1. Al₄Pt₂RhRu in P4mm, no. 99: r2SCAN meta-GGA V/N 13.8 Å³ per atom
2. AsP in P-3m1, no. 164, pressurized to 2 GPa: rVV10 (remark: without LO-TO splitting) maximum zone-center phonon frequency (no LO-TO splitting) 398 cm-1
3. LiKO in Cmce, no. 64, sheared by +2.25% between the [100] and [010] axes: DFT-LDA energy difference ΔE with respect to the unstrained lattice -0.118 meV/atom, shear component of the stress tensor -0.012 GPa
4. CuIr₂Y₂ in Immm, no. 71, -1.5% [010] uniaxial strain: HSE06 hybrid DFT V/N 19.5 Å³ per atom
5. Li₃NaRb₂Cs₂S₄ in Fmm2, no. 42: r2SCAN+D3(BJ)-ATM reciprocal of the direction-averaged inverse hole effective mass 1.254 m0
6. InLiRb₂Br₂Cl₄ in P-1, no. 2: r2SCAN+D4 (remark: doubtful) reciprocal of the direction-averaged inverse hole effective mass 2.078 m0
7. InPtZrLi in F-43m, no. 216: MACE-MPA-0 (machine-learned potential) K0 128 GPa
8. Zn₂Au₂SrMg in P-3m1, no. 164: GGA-PBEsol ρλ perpendicular to the c-axis 9.981 10⁻¹⁶ Ω m², ρ0 × λ (∥ c) 21.80 10⁻¹⁶ Ω m², Poisson's ratio νH in the Hill approximation 0.325, polycrystalline longitudinal sound velocity 3.431 km/s, shear sound speed (polycrystalline) 1.749 km/s, Debye temperature ΘD from the average sound velocity 212.9 K
9. BeCu2SiSe4 in I-42m: GGA-PBEsol V/N 19.3 Å³ per atom
10. WNbSiC₃ in P3m1, no. 156, under biaxial strain of +1.6% in the (10-10) plane, other dimensions fixed: GGA-PBEsol (remark: without LO-TO splitting) maximum zone-center phonon frequency (no LO-TO splitting) 696 cm-1
11. chalcostibite copper antimony disulfide, under biaxial strain of -0.5% in the (001) plane: r2SCAN0 calculated electronic band gap 2.47 eV; vs observed: CuSbS2 (Pnma): optical gap 1.5 eV (surface oxidised to antimony oxide, optical measurements)
12. Hf3Co3Ni3In2Ga in Imm2: r2SCAN meta-GGA E_f -0.42 eV atom⁻¹
13. CuZnHf₂ in P4/mmm, no. 123: r2SCAN meta-GGA crystal density 11.73 g/cm^3, mean nearest-neighbor separation 2.805 Å, lattice parameter a 3.233 Å, lattice constant c 6.577 Å, mean bond length between the Zn site and its 14 nearest neighbours 3.016 Å
14. silver aluminium telluride in R-3m, no. 166: r2SCAN+D3(BJ)-ATM E_f -0.23 eV atom⁻¹
15. BiNaSeTe in R3m, no. 160: vdW-DF-C09 GH 21.05 GPa, VRH-averaged elastic modulus E 52.75 GPa, elastic tensor component C11 70.73 GPa, elastic tensor component C12 21.02 GPa, elastic tensor component C13 23.69 GPa
16. SnSiC in P-3m1, no. 164: HSE12s elastic tensor component C44 55.56 GPa, Poisson's ratio νH in the Hill approximation 0.218, polycrystalline longitudinal sound velocity 6.543 km/s, shear sound speed (polycrystalline) 3.929 km/s, Debye temperature ΘD from the average sound velocity 497.9 K
17. ThSe₂Cl₂ in C2/m, no. 12, under biaxial strain of +3% in the (001) plane: r2SCAN+D3(BJ) energy difference ΔE with respect to the unstrained lattice 10.68 meV/atom, direction-averaged in-plane stress σip (positive for tension) 1.874 GPa
18. AlWS₄ in C2/m, no. 12: rev-vdW-DF2 V/N 18.4 Å³ per atom
19. LaAuSi in P63mc: HSE06 hybrid DFT (remark: without LO-TO splitting) maximum zone-center phonon frequency (no LO-TO splitting) 283 cm-1
20. GaBP₂ in P3m1, no. 156, under biaxial strain of +2.4% in the (10-10) plane, other dimensions fixed: r2SCAN meta-GGA energy difference ΔE with respect to the unstrained lattice 16.40 meV/atom, direction-averaged in-plane stress σip (positive for tension) 6.639 GPa
21. Zr₃MgC in Pm-3m, no. 221: GGA-PBEsol (remark: without LO-TO splitting) maximum zone-center phonon frequency (no LO-TO splitting) 580 cm-1
22. GeCrTe₃ in R-3, no. 148: PBEsol+DMFT maximum long-time d-shell magnetic moment in the paramagnetic phase 3.454 μ_B, highest instantaneous on-site magnetic moment of the d electrons 3.650 μ_B
23. Cr₅Ti in C2/m, no. 12: MACE-MPA-0 (machine-learned potential) K0 188 GPa
24. Sb₂BiPTe₂Se₄ in Cm, no. 8: rVV10 (remark: doubtful: the cell and its end members may not have kept one structure) mixing energy relative to SbBiTeSe₂ and SbPTeSe₂ in the Cm structure -7.348 meV/atom